Calculated properties

| Formula | Space group | Case | Method | Result |
|---|---|---|---|---|
| Co₄Pd | R3̄m | - | PBEsol | formation energy from the elements 0.09 eV atom⁻¹ |
| Li2SnS2Se | Cmc21 | - | LAK | formation energy from the elements -1.07 eV atom⁻¹ |
| CaFeB | P4/nmm | neutral V_Ca, 24-atom supercell | HSE06 | DOS near E_F (about ±0.4 eV) 0.287 states/eV per atom; spin polarisation near the Fermi level -4.03 %; net spin magnetization integrated over the cell 10.73 Bohr magnetons; largest local spin magnetic moment μ_spin 1.848 Bohr magnetons |
| Ta₅VCr₂ | I4/mmm | - | MACE-MPA-0 (machine-learned potential) | formation energy from the elements 0.03 eV atom⁻¹ |
| ordered Hf₀.₇₅Zr₀.₂₅S₀.₅Se₁.₅ | Pm | two-dimensional (2D) nanosheet, number of layers: 1 | LDA | calculated band gap 0.51 eV |
| PdIn2 | I4/mcm | neutral Pd interstitial, 24-atom cell | HSE06 | DOS near E_F (about ±0.4 eV) 0.342 states/eV per atom |
| PbSnS₂ | R3̄m | Al_Sn, 1 out of 7 | PBEsol | substitution energy -0.32 eV |
| Ti₅Pd | P2/m | - | r2SCAN-L | DOS near E_F (about ±0.4 eV) 1.421 states/eV per atom |